With HSE06, we obtain for AlB2-type CrB<sub>2</sub> a net spin moment of 0.78 μ_B/atom.

Calculations on WHg<sub>2</sub>MgN<sub>4</sub> (space group I-42m) with WC yield a formation energy from the elements of -0.27 eV per atom.

With PBEsol, we obtain for PtPd6Hg (space group P4/mmm) a cell volume per atom of 15.2 A^3/atom.

With r²SCAN+rVV10, we obtain for InCu<sub>2</sub>Li<sub>6</sub> (space group Immm) (lattice parameters set to Cu<sub>2</sub>Au<sub>6</sub>In values) an average DOS within approximately ±0.2 eV of the Fermi level of 0.328 states/eV per atom.

Calculations on Pt<sub>13</sub>Cr<sub>3</sub> (space group Amm2) with r2SCAN (remark: not the ground state) yield a net spin moment of 0.54 μ_B/atom.

Calculations on Y3Co4As4 (space group Immm) with HISS yield a calculated E<sub>g</sub> of 0.00 eV.

Calculations on InAcOS<sub>2</sub> (space group P4/nmm) with PBEsol yield a formation energy from the elements of -1.87 eV per atom.

Calculations on SnCd<sub>2</sub>Pb<sub>2</sub>Se<sub>5</sub> (space group P-1) (P-1 ordered phase, 60% dissimilar pairs) with HSE12s yield a calculated E<sub>g</sub> of 0.52 eV.

Calculations on CuGe<sub>4</sub>Se<sub>3</sub>Te<sub>2</sub> (space group I4mm) (at 1 GPa) with r²SCAN+rVV10 yield a calculated E<sub>g</sub> of 0.00 eV.

With PBEsol, we obtain for CsKNaAs (space group P-3m1) (remark: doubtful) a harmonic mean of the directional hole effective masses of 0.993 m_0.

With LDA, we obtain for NbCs<sub>2</sub>I<sub>6</sub> (space group Fm-3m) ((110) biaxial strain, ε<sub>∥</sub> = +2.4%, ε<sub>⊥</sub> = 0) (remark: doubtful: a missing or small moment may come from starting with too little spin, or none) an average DOS within approximately ±0.2 eV of the Fermi level of 1.155 states/eV per atom.

With HSE06, we obtain for AlZnIr<sub>2</sub> (space group Fm-3m) a calculated E<sub>g</sub> of 0.00 eV.